Computed values

Formula	Space group	Method	E_surf (RPA) [J/m^2]
galena (PbS)	Fm-3m	RPA on RPBE's orbitals, for r2SCAN+rVV10's lowest face	0.41
rock-salt TiC	Fm-3m	RPA on RPBE's orbitals, for r2SCAN+rVV10's lowest face	2.04
Au2Sc	I4/mmm	RPA on RPBE's orbitals, for r2SCAN's lowest face	1.47
L12 Al3Sc	-	RPA on RPBE's orbitals, for r2SCAN+rVV10's lowest face	1.40
La2Ni2Ir	Immm	RPA on RPBE's orbitals, for r2SCAN+rVV10's lowest face	1.14